DFT results

Task: estimate the PBEsol result for rosiaite (PbSb2O6) (-1% biaxial strain parallel to (0001)).
Answer: cell parameter a 5.281 Å, c lattice constant 5.429 Å, density ρ 6.923 g/cm³, average distance from each atom to its closest neighbor 2.063 Å, distance from oxygen to the closest atom in its first coordination shell 2.002 Å and longest center-to-vertex distance in the O coordination polyhedron 2.002 Å
As measured, unstrained PbSb2O6 (hexagonal, P-31m) has a = 5.298, c = 5.375 Å (X-ray diffraction).